First-principles data

At the DFT (PBE) level, the (110) rock-salt lead(II) selenide surface (Fm-3m) (11.0 Å thick film) shows a surface energy of 0.4 J/m2.

At the DFT (PBEsol) level, the (010) Cs2Rb surface (Fmmm) (11.3 Å thick film) shows a surface energy of 0.1 J/m2.

At the MEAM (force field) level, the (111) bcc iron surface (9.8 Å thick film) shows a surface energy of 2.6 J/m2. When Fe (Im-3m) is measured, the mean surface energy is 1.95 J/m².

At the DFT (r2SCAN) level, the (100) LaNiGa2 surface (Cmmm) (8.5 Å thick film) (remark: doubtful: it includes the strain energy of another functional's geometry) shows a surface energy of 1.3 J/m2.

According to DFT (LDA), the (11-20) ordered Ga0.5Al0.5As0.5Sb0.5 surface (P3m1) (4.1 Å thick film) has a surface energy of 0.6 J/m2.

According to PET-MAD-S 1.6 (machine-learned potential), the (11-20) In3NPAs surface (P3m1) (6.0 Å thick film) has a surface energy of 0.6 J/m2.

At the SCAN level, the (10-11) hcp copper surface (9.8 Å thick film) (remark: doubtful: it includes the strain energy of another functional's geometry) shows a surface energy of 1.7 J/m2. As measured, Cu (Fm-3m) has a mean surface energy of 1.72 J/m² (polycrystal).

At the MACE-MPA-0 (machine-learned potential) level, the (110) RuCoSi2 surface (P4/mmm) (6.1 Å thick film) shows a surface energy of 1.4 J/m2.

At the PBEsol+U level, the (100) ordered ZnSe0.2Te0.8 surface (I-4) (18.9 Å thick film) (remark: doubtful: it includes the strain energy of another functional's geometry) shows a surface energy of 0.7 J/m2.

According to DFT (LDA), the (100) surface plane of TiSiO4 (titanium orthosilicate) (Cmmm) (6.3 Å thick film) has a surface energy of 0.9 J/m2.

According to DFT (r2SCAN), the (110) TiSiGe surface (F222) (4.3 Å thick film) (remark: doubtful: it includes the strain energy of another functional's geometry) has a surface energy of 1.7 J/m2.

At the DFT (r2SCAN) level, the (11-20) CuPt-ordered Ga0.5Al0.5As surface (R3m) (6.1 Å thick film) (remark: doubtful: it includes the strain energy of another functional's geometry) shows a surface energy of 0.8 J/m2.